DFT results

AgGa2Sc2 (space group P4/mbm) | r2SCAN meta-GGA | N(E) within ~0.2 eV of E_F 0.606 states/eV per atom